Calculated properties

gaseous SnCl(NH2)2, name: diamidochlorotin
functional: ωB97X-D3(BJ)
Sn-Cl distance: 2.346 Å
Sn-N distance (center to ligand): 2.033 Å
smallest Cl-Sn-N angle: 103 degrees
largest Cl-Sn-N angle: 104 degrees
N-Sn-N angle: 105 degrees

gaseous SnCl2(C2H4)
functional: PBE0-D3(BJ)
Sn-Cl distance (centre to ligand): 2.394 Å
shortest Sn-C distance (centre to ligand): 2.902 Å
longest Sn-C distance (centre to ligand): 3.003 Å
intrinsic atomic orbital charge on the central Sn: 0.74 e
Bader charge on the central Sn: 1.19 e

gaseous SnCl(OH)2⁺, singlet, cation of: chlorodihydroxotin
functional: ωB97X-D3(BJ)
Sn-Cl distance: 2.214 Å
Sn-O distance (center to ligand): 1.882 Å
smallest Cl-Sn-O angle: 119 degrees
largest Cl-Sn-O angle: 125 degrees
O-Sn-O angle: 116 degrees

gaseous SnCl3(NCO), name: trichloro(isocyanato)tin
functional: ωB97X-D3(BJ)
Sn-Cl distance (center to ligand): 2.279 Å
Sn-N distance: 1.980 Å
Cl-Sn-Cl angle: 110 degrees
smallest Cl-Sn-N angle: 109 degrees
largest Cl-Sn-N angle: 110 degrees

gaseous SnCl(OMe)⁻, doublet, anion of: chloro(methoxo)tin
functional: ωB97X-D3(BJ)
Sn-Cl distance: 2.515 Å
Sn-O distance: 2.048 Å
Cl-Sn-O angle: 95 degrees

gaseous SnCl(OH)3, name: chlorotrihydroxotin
functional: ωB97X-D3(BJ)
Sn-Cl distance: 2.292 Å
Sn-O distance (center to ligand): 1.932 Å
smallest Cl-Sn-O angle: 107 degrees
largest Cl-Sn-O angle: 114 degrees
smallest O-Sn-O angle: 106 degrees
largest O-Sn-O angle: 113 degrees

gaseous SnClBr2⁺, singlet, cation of: dibromochlorotin
functional: ωB97X-D3(BJ)
Sn-Cl distance: 2.225 Å
Sn-Br distance (center to ligand): 2.354 Å
Br-Sn-Br angle: 122 degrees
Br-Sn-Cl angle: 119 degrees

gaseous SnCl(OEt), name: chloro(ethoxo)tin
functional: ωB97X-D3(BJ)
Sn-Cl distance: 2.376 Å
Sn-O distance: 1.952 Å
Cl-Sn-O angle: 98 degrees